Crystal & Space group & Functional & CIE L* & a* value & Colour coordinate b* & C*$_{ab}$ \\
\hline
Sc3As2Se & Immm & DFT-r2SCAN & 64 & 0.00 & -3 & 3 \\
Ca4PdGa3 & Pmm2 & DFT-r2SCAN & 81 & -1 & 7 & 7 \\
Sc$_{4}$BSe$_{3}$ & Cmmm & DFT-r2SCAN & 62 & 5 & 2 & 6 \\
La$_{3}$BiN & Pm$\bar{3}$m & r2SCAN+rVV10 & 60 & 28 & -5 & 28 \\
La$_{2}$Pt$_{3}$Ga & Fmmm & DFT-r2SCAN & 72 & 3 & -2 & 3 \\
Au$_{2}$Sb & C2/m & DFT-r2SCAN & 85 & 0.00 & 0.00 & 1 \\
Hf$_{4}$Fe$_{3}$Cu & P4/mmm & DFT-r2SCAN & 74 & -1 & 1 & 2 \\
PaCuGeO & P4/nmm & DFT-r2SCAN & 78 & -3 & 13 & 13 \\
Ca$_{2}$PdCuSb$_{2}$ & P$\bar{6}$m2 & DFT-r2SCAN & 70 & 2 & -2 & 2 \\
Li$_{2}$Ta$_{3}$N$_{5}$ & C2/m & DFT-r2SCAN & 62 & 8 & 10 & 13 \\
Na$_{2}$MgIn & F$\bar{4}$3m & DFT-r2SCAN & 87 & 1 & 0.00 & 1 \\
Th$_{3}$Ni$_{3}$Sn$_{4}$ & I$\bar{4}$3d & DFT-r2SCAN & 77 & -5 & 2 & 5 \\
monoclinic TaNi$_{3}$ & - & DFT-r2SCAN & 80 & 0.00 & -2 & 2 \\
Cu3Au2Zn2 & C2/m & DFT-r2SCAN & 88 & 0.00 & 18 & 18 \\
Y$_{4}$AgIn & P4/mmm & DFT-r2SCAN & 75 & 0.00 & -3 & 3 \\
ZrNbC$_{2}$ & P4/mmm & DFT-r2SCAN & 65 & -1 & -8 & 8 \\
VRhIr & Cmcm & DFT-r2SCAN & 85 & 0.00 & -2 & 2 \\
Pd$_{2}$Pt$_{8}$Sb & C2/m & DFT-r2SCAN & 86 & 0.00 & 4 & 4 \\
LaNi$_{2}$Ga$_{3}$ & P6/mmm & DFT-r2SCAN & 75 & 4 & 6 & 7 \\
Y3Ga4Si2 & C2/m & DFT-r2SCAN & 81 & -1 & 8 & 8 \\
Ag$_{4}$AuO$_{4}$ & I4/m & DFT-r2SCAN & 59 & 1 & -9 & 9 \\
BaPt3Ga4 & P4/mmm & DFT-r2SCAN & 82 & -4 & 7 & 8 \\
NiAs-type CrTe & - & DFT-r2SCAN & 52 & 5 & -3 & 6 \\
YPtAl$_{11}$ & C2/m & DFT-r2SCAN & 90 & 1 & 1 & 2 \\